{"compound": "a-Ga-Zn-O (cation ratio Ga:Zn = 2:1)", "system": "Ga atom (bonded to 5 O at 1.88 to 2.10 Å), undefected host, quenched structure no. 5", "method": "HSE06 on r2SCAN geometries", "remark": "such values missed their lab check; a learned potential made the glass; the sign means little, as η is near 1", "⁷¹Ga QCC (C_Q) [MHz]": -10.1}
{"compound": "HfO2", "space_group": "Pca2_1, No. 29", "system": "nitrogen dopant on an oxygen site, 3-fold Hf-coordinated O site, mean distance 2.10 Å, total magnetic moment 0 μB for q = +1 and 1 μB for q = 0", "method": "HISS + one-dimensional multiphonon theory with HSE06 coupling", "remark": "a lower electronic state was found; the carrier changes its orbital on the way; one vibration describes it poorly; such values missed their lab check badly, and real capture can be far faster", "hole capture cross section by direct multiphonon emission at 300 K for the defect in charge state 0 [cm²]": 5.6e-15}